Computed values

With rev-vdW-DF2, we obtain for Li2PtAg2 (R-3m) a cell volume per atom of 15 Å³ per atom.